Computed values

A Cl substitutional in C (space group #227) (net charge: +2, unpaired electrons: 1) was studied in GGA-PBEsol (remark: from a small supercell, whose images affect the defect strongly; the force constants are rough), where its harmonic chlorine–carbon stretch constant for the 3 closest carbon atoms equals 8.7 eV/Å² and its Cl–C stretching force constant for the 4th nearest C atom equals 10.7 eV/Å².